Crystal	Symmetry	System	Method	Remark	Result
SnCu2Au	Ama2, No. 40	-	SevenNet-l3i5 (machine-learned potential)	doubtful: it relaxed to a cell whose proportions differ from the given one's by over 8%	lowest q = 0 optical phonon frequency ν_opt (minus sign if imaginary) 15.71 cm-1
Al2GaSb3 (11-20) surface	P3m1, No. 156	4.4 Å thick	DFT-PBE	-	EA 3.73 eV